Calculated properties

[r²SCAN] Ga-Zn-O in the amorphous phase (Ga:Zn at. ratio 1:2), Zn atom (bonded to 4 O; 3.76 Å from the defect) at an O vacancy (charge 0; the missing O was bonded to 1 Ga and 2 Zn; nearest metals Ga at 1.5 Å, Zn at 1.5 Å, Zn at 1.9 Å, Ga at 3.0 Å and Zn at 3.3 Å) (remark: such values missed their lab check; a learned potential made the glass): quadrupole coupling C_Q of ⁶⁷Zn = 14.1 MHz, field-gradient asymmetry η = 0.61
[PBEsol] Q³ α-cristobalite SiO2(101) surface (4.9 SiOH nm⁻²), band of the rock of CH3 bonded to Si (the highest in wavenumber of 3 such; 3 modes per cell) at the reacting site before the step O-SiMe3* + SiH2Cl2 → O-SiH2Cl* + SiMe3Cl (earlier: SiMe3(NMe2) binds at O-H and loses NMe2 as HNMe2), cell area 1.6 nm² (remark: not checked against measurements): infrared intensity (per cell, field normal to the surface) = 50 km/mol
[HISS] m-hafnium oxide, complex formed by H at an interstitial site and Hf-site W, overall spin moment 2 μB when the defect charge is -1, 1 μB when it is -2, metastable arrangement when it is -2 (remark: such barriers missed their lab check, and real ones can be far lower): classical capture barrier from the configuration-coordinate curves (electron capture at charge -1) = 0.22 eV
[rev-vdW-DF2] reaction AlCl3* → AlCl2* + Cl* on Al/Sc-terminated Al3Sc(111) precovered with 2.5 (MeCp) per nm², surface cell area 2.03 nm² (remark: this method missed its lab check on clean surfaces' barriers; the saddle has no imaginary mode on a rigid slab; the surface itself rearranges; the layer rearranges into a higher form than its reference, and a lower one may exist; may include a further rebuilding of the surface; the clean surface's cell may differ in width): energy of the transition state less that on the clean surface, both relative to the gas = 0.37 eV
[CCSD(T) with measured sublimation enthalpies] reaction Ru(C2H5)Cp(CO)2(g) + 14 H2O(g) → Ru(s) + 7 CO2(g) + 2 CO(g) + 19 H2(g): reaction enthalpy at 298 K = 6.95 eV
[HSE06] Mg-on-In substitutional defect near the amorphous HfO2/amorphous In3GaZn2O8 heterointerface, 1.1 Å from interface 2 in a-In3GaZn2O8, coordinated by 6 O (remark: one site in one model): net spin moment (charge state +1) = 0.00 μB, length of the Mg atom's shortest bond, to O (charge state +1) = 2.087 Å, intrinsic atomic orbital (IAO) charge of the Mg atom (charge state +1) = 1.66 e
[a collision-limit estimate on ωB97M-V//PBE0-D3(BJ)] gas-phase reaction TiCp(OMe)3 → Ti(OMe)3 + Cp (remark: not checked against measurements; unsure, as CCSD(T) disagrees): log10 of an upper bound on the high-pressure rate constant in s⁻¹ (200 °C) = -9.6, log10 of an upper bound on the high-pressure rate constant in s⁻¹ (300 °C) = -4.3, log10 of an upper bound on the high-pressure rate constant in s⁻¹ (400 °C) = -0.6
[HSE06] a Ge dangling bond (backed by three O) near the interface of nitrided GeO2 on Ge(001), 5.1 Å into the amorphous GeO2 from interface 1, total charge 0, reaction: Ge• + H2O → Ge-OH + H (remark: one path at one site in one model; the released atom ends up bonded, not free; an end point may not be fully relaxed; the path dips below its end; not checked against measurements): reaction energy (final less initial state) = 0.14 eV
[r2SCAN with a full core hole] amorphous 10:1:1 indium-gallium-zinc oxide, O atom (neighbours Zn at 1.96 Å (which has 4 O), In at 2.15 Å (5 O), In at 2.27 Å (6 O), In at 2.33 Å (6 O); 2.14 Å from the defect) at an O vacancy (charge +2; the missing O was bonded to 2 In and 2 Zn; nearest metals Zn at 2.2 Å, In at 2.3 Å, In at 2.5 Å, Zn at 2.5 Å and In at 3.4 Å) (remark: such values missed their lab check; a learned potential made the glass): shift of the onset of the O K-edge absorption (relative to the same atom without the defect) = -0.20 eV, shift of the centroid of the O K-edge absorption (relative to the same atom without the defect) = -0.47 eV
[r2SCAN+rVV10] O2 adsorbed on GaN(0001), with H on three in four of the top Ga atoms, coverage 0.95 per nm², reacted: O2H (with H from the surface, on Ga) (remark: not checked against measurements; the slab has an unscreened polarization field; other products may be lower): reactive adsorption energy from the gas (negative if exothermic) = -2.35 eV
[HSE06] tetragonal rutile tin dioxide, Sn-site Zn, charge +2, spin 2, about C2v symmetry, nucleus: Sn with 6 O at 2.00 to 2.16 Å, 2.16 Å from the atom with the most spin, mean of 2 alike (remark: a lower, rearranged state exists): net spin on the atom (in its Voronoi cell) = -0.007 electrons, net s spin on the atom (in its PAW sphere) = -0.004 electrons, net p spin on the atom (in its PAW sphere) = -0.007 electrons, net d spin on the atom (in its PAW sphere) = -0.002 electrons, net f spin on the atom (in its PAW sphere) = 0.001 electrons
[r2SCAN+rVV10 with PBEsol's Born charges and ε∞] TiO2 (anatase, 16 f.u.) with Ti partially replaced by 1 Y and 1 Sb, most stable ordering identified (C2), optimized at zero stress, undistorted anatase axes labeled so that a ≤ b, single-domain state at 0 K and fixed strain (remark: this method missed its lab check; the cell is polar, so this may be a frozen ferroelectric's response): lowest principal static permittivity = 24.0, middle principal static permittivity = 53.6, highest principal static permittivity = 56.2
[BEEF-vdW on rescaled rev-vdW-DF2 geometries] F at a subsurface interstitial site of the C54-phase TiSi2(131) surface terminated by both Si and Ti, axes a < b < c, the most weakly bound atom of an adsorbed layer of 9.5 F atoms/nm² (7 per cell), with the others left on the surface, most stable site 2.15 to 4.3 Å deep (remark: the same calculation in rev-vdW-DF2 missed its lab check on pure metals; metastable, as a structure with a displaced host atom lies lower; reference state: metastable, as a structure with a displaced host atom lies lower): energy relative to F on the surface = 3.50 eV
[r2SCAN + transition-state theory] interstitial H in amorphous In-W oxide (In:W = 14:1), 156-atom sample no. 3 (remark: a learned potential made the glass; the activation energy is too high, to judge by measurements on In-Ga-Zn oxides): log10 of the defect's diffusivity in cm²/s (charge +1, at 100 °C) = -18.1, log10 of the defect's diffusivity in cm²/s (charge +1, at 200 °C) = -14.8, log10 of the defect's diffusivity in cm²/s (charge +1, at 300 °C) = -12.6, log10 of the defect's diffusivity in cm²/s (charge +1, at 400 °C) = -11.0
[r2SCAN on r2SCAN+rVV10 geometries] GeSe2 in the amorphous state, reaction Ge-Se + H2O → Ge-OH + H-Se of one molecule with one Ge-Se bond, arithmetic mean across 3 typical bonds (remark: the same calculation in r2SCAN+rVV10 missed its lab check on reaction energies; a learned potential made the glass): reaction energy (from the free gas and the empty glass, negative if favourable) = 0.57 eV
[HSE06] β-gallium oxide, complex formed by Ga-site Ge and Ga-site Fe, ground-state configuration in each charge state (remark: the pair may not be bound; the supercell may bias an open shell's anisotropy; not checked against measurements): change in formation energy at a hydrostatic volume change of -1.5% (charge +2, Fermi level at the valence band top) = -25 meV, change in formation energy at a hydrostatic volume change of +1.5% (charge +2, Fermi level at the valence band top) = 21 meV, change in formation energy at -2% biaxial strain in the (001) plane (charge +2, Fermi level at the valence band top) = -75 meV, change in formation energy at +2% biaxial strain in the (001) plane (charge +2, Fermi level at the valence band top) = 246 meV, change in formation energy at -1% strain under uniaxial stress along [100] (charge +2, Fermi level at the valence band top) = -34 meV, change in formation energy at +1% strain under uniaxial stress along [100] (charge +2, Fermi level at the valence band top) = 33 meV
[r2SCAN with semicore states] amorphous In-Ga oxide (In:Ga = 3:1), In atom (bonded to 6 O at 2.15 to 2.21 Å), defect-free, quenched sample 8 (remark: such values missed their lab check, which had only other elements; a learned potential made the glass; the sign means little, as η is near 1): quadrupole coupling C_Q of ¹¹⁵In = -114 MHz
[finite-field PBEsol] NH2/NH-terminated β-Si3N4(0001) (6.0 NH2 nm⁻², 6.0 NH nm⁻²), those unreacted N-H bonds that were held in place (16 per cell) around the step N-HfCl3* + NH3 → N-HfCl2(NH2)* + HCl (earlier: HfCl4 binds at N-H and loses Cl as HCl), cell area 1.5 nm² (remark: not checked against measurements; the product may have lower forms; each bond is taken as a local mode): summed infrared intensity of their stretches (after the step, field normal to the surface) = 111 km/mol
[r2SCAN+rVV10] polar orthorhombic (Pca21) Hf0.5Zr0.5O2 with Al on 3.12% of the cation sites and P on 3.12% of the cation sites, stress-free, one quasi-random Hf15Zr15AlPO64 cell, uniform polarization reversal with oxygen crossing the cation planes, through Pbcm: mean travel of the anions relative to the cations = 0.796 Å, effective charge of an anion over its travel = -2.01 e
[DD-PBE0 on HSE06 geometries] zinc-blende gallium arsenide, complex formed by As-site Se and As-site O, charge +1, spin 1/2, about Cs symmetry, nucleus: O with 3 Ga at 2.01 to 2.02 Å, part of the defect, 2.98 Å from the atom with the most spin (remark: this charge is never the stable one): isotropic ¹⁷O hyperfine coupling a = -103 MHz, axial ¹⁷O hyperfine coupling b (A∥ = a + 2b) = -7.17 MHz, quadrupole coupling eQVzz/h of ¹⁷O = 6.59 MHz, net spin on the atom (in its Voronoi cell) = 0.083 electrons
[PBEsol on HSE06 geometries] 4H-SiC (space group P63mc), F on C's site next to vanadium (V, which isn't a vacancy) on Si's site, 4H polytype, charge +1, spin 3/2, on the hexagonal site of C and the quasi-cubic site of Si, about C1 symmetry, nucleus: Si with 3 C at 1.85 to 1.87 Å, 3.16 Å from the atom with the most spin (remark: this charge is never the stable one; a state with opposed spins is lower; the ground state is unsure; the isotropic part lacks core polarization): isotropic ²⁹Si hyperfine coupling a = -65.4 MHz, axial ²⁹Si hyperfine coupling b (A∥ = a + 2b) = -16.4 MHz
[HSE06] ordered Hf0.5Zr0.5O2 (space group Pc), complex formed by Hf-site La and Hf-site Ga, polar orthorhombic phase, Hf and Zr in alternate (001) planes, charge -1, spin 1/2, about C1 symmetry, nucleus: O with 1 Ga at 1.93 Å, 1 O at 2.09 Å, 1 Zr at 2.13 Å and 1 La at 2.44 Å, 2.09 Å from the atom with the most spin (remark: this charge is never the stable one): isotropic ¹⁷O hyperfine coupling a = -75.2 MHz, axial ¹⁷O hyperfine coupling b (A∥ = a + 2b) = -71.3 MHz, net spin on the atom (in its Voronoi cell) = 0.438 electrons, net s spin on the atom (in its PAW sphere) = 0.012 electrons, net p spin on the atom (in its PAW sphere) = 0.376 electrons
[ωB97M-V/C-PCM//B3LYP-D4] the aqueous cleavage of the Si-C bond of Si(OH)3-CH3 (a cluster model of a low-k organosilicate) by HF, no further explicit waters, etchant at 1 mol/L, associative path (remark: this method missed its lab check): Gibbs energy barrier at 25 °C (largest rise from the reactants or any minimum reached first) = 163.4 kJ/mol, log10 of the Eyring rate per bond in s⁻¹ (25 °C, 1 mol/L of etchant) = -15.8
[detailed balance with unit sticking on r2SCAN+rVV10//rev-vdW-DF2] Al(Me-amd)(CH3)2 on RhAl(110), mixed Al/Rh termination, Me-amd: N,N'-dimethylacetamidinate (remark: the same calculation in rev-vdW-DF2 missed its lab check on binding energies): log10 of the desorption rate constant in s⁻¹ (200 °C) = 1.5
[DD-PBE0 on HSE06 geometries] zinc-blende InP (space group F-43m), P on In's site next to Si on In's site, charge +2, spin 1/2, about Cs symmetry, nucleus: P with 1 Si at 2.28 Å and 2 In at 2.62 Å, with the most spin: net spin on the atom (in its Voronoi cell) = 0.350 electrons
[PBEsol] cobalt (space group Fm-3m), kink in the [011]-oriented step on the (100) surface, calculated on vicinal (11 -2 1) with 9.0 Å wide terraces and a kink–kink distance of 7.3 Å, no reconstruction (remark: the same calculation in r2SCAN+rVV10 missed its lab check): kink formation energy = 202 meV, mean distance between thermal kinks (estimated at 25 °C for independent kinks) = 320 nm, mean distance between thermal kinks (estimated at 200 °C for independent kinks) = 18 nm, mean distance between thermal kinks (estimated at 400 °C for independent kinks) = 4.2 nm
[r2SCAN+rVV10//rev-vdW-DF2] cyclo[CCH2CH2CHCCHCH2CH](ads) on Pt(111) (remark: the same calculation in rev-vdW-DF2 missed its lab check): formation energy (against CH4(g) and H2(g)) = 7.43 eV
[rev-vdW-DF2//r2SCAN+rVV10] initially bare Ta(110), after adsorbing 3.3 Cl per nm², removal of one surface atom as TaCl3(g), 0.92 nm² cell (remark: not checked against measurements; an upper bound): removal energy (at the easiest site found, with any ligands taken from the surface) = 9.24 eV
[HSE06] ordered In0.25Al0.75As (space group P-43m), Ta at an interstitial site, atomically ordered alloy (remark: a lower state may be missing; a charge may not be stable; this method missed its lab check): lowest stable charge = -1 e
[PBEsol on HSE06 geometries] hafnium silicate (space group I4_1/amd), complex formed by Hf-site Ti and Si-site B, charge 0, spin 1/2, about Cs symmetry, nucleus: O with 1 Ti at 2.03 Å, 1 B at 2.27 Å and 1 Hf at 2.31 Å, with the most spin (remark: a lower, rearranged state exists): isotropic ¹⁷O hyperfine coupling a = -23.2 MHz, axial ¹⁷O hyperfine coupling b (A∥ = a + 2b) = -109 MHz, quadrupole coupling eQVzz/h of ¹⁷O = -11.8 MHz, net spin on the atom (in its Voronoi cell) = 0.775 electrons
[DD-RSH-CAM] zircon (ZrSiO4), Si-site Ba: distance from the Ba atom to its nearest neighbour, O (charge -2) = 2.26 Å, displacement of the Ba atom from the lattice site (charge -2) = 0.92 Å
[LAK on r2SCAN geometries] In-Zn-O in the amorphous phase (In:Zn at. ratio 1:5), O atom (bonded to 4 Zn; 2.71 Å from the defect) at interstitial H (charge +1; as a hydroxyl; nearest metals Zn at 2.2 Å, Zn at 2.4 Å, Zn at 2.6 Å, Zn at 2.7 Å and In at 2.8 Å) (remark: such values missed their lab check; a learned potential made the glass): quadrupole coupling C_Q of ¹⁷O = -2.74 MHz